Zr<sub>3</sub>Ti<sub>4</sub>N<sub>7</sub> (zirconium titanium nitride) (space group Immm, no. 71) ((100) plane strained biaxially by -3%, remaining dimensions unchanged) was studied in PET-OMat-S (machine-learned potential), where its total energy per atom referenced to zero strain equals 38.95 meV/atom and its half-trace of the in-plane stress tensor (compression negative) equals -20.73 GPa. Within MACE-MPA-0 (machine-learned potential), Ga<sub>2</sub>AlP<sub>3</sub> (gallium aluminum phosphide) (space group P3m1, no. 156) ((11-20) biaxial strain, ε = -0.5%) is found to have a total energy per atom referenced to zero strain of 0.532 meV/atom and a half-trace of the in-plane stress tensor (compression negative) of -0.815 GPa. Within LDA, Mg<sub>2</sub>ZnO<sub>3</sub> (magnesium zinc oxide) (space group I4/mmm, no. 139) ((001) biaxial strain, ε = +1.5%) is found to have a total energy per atom referenced to zero strain of 3.931 meV/atom and a half-trace of the in-plane stress tensor (compression negative) of 4.329 GPa. the Rh-Ni-Al compound RhNiAl<sub>2</sub> (space group P4/mmm, no. 123) ((001) biaxial strain, ε = -1.2%) was studied in PET-OMat-S (machine-learned potential), where its total energy per atom referenced to zero strain equals 1.663 meV/atom and its half-trace of the in-plane stress tensor (compression negative) equals -1.768 GPa.